Computed values

compound; symmetry; theory; shear modulus [GPa]; Young's modulus [GPa]; Poisson ratio; density [g/cm³]; hydrostatic bulk modulus [GPa]; universal anisotropy index
YNi2Zn2; I4/mmm; r²SCAN; 31.5; 86.4; 0.37; 7.10; 112; 0.62
LaScB12; P4/mmm; r²SCAN; 83.2; 215; 0.29; 3.76; 175; 5.6